Computed values

| compound | case | functional | remark | log10 of the W(110)/SiO2 uptake rate ratio at 150 °C | log10 of the W(110)/SiO2 uptake rate ratio at 250 °C | log10 of the W(110)/SiO2 uptake rate ratio at 350 °C |
|---|---|---|---|---|---|---|
| bare W(110) versus amorphous SiO2 with 4.1 OH per nm² | initial uptake of tetrakis(ethylmethylamido)hafnium after the inhibitor aniline (100 Pa; a layer with a one-molecule gap in each cell wherever it stays), precursor at 10 Pa | transition-state theory on rev-vdW-DF2//r2SCAN+rVV10 (no better than guessing on published processes) | this method missed its lab check on sticking probabilities; first steps on ideal surfaces, not a film's selectivity; one patch of a glass that a learned potential made; the slab has a lower form; this approach missed its lab check on selectivity; uptake on SiO2 may be too high; uptake on W(110) may be too high | 0.0 | 0.0 | -0.3 |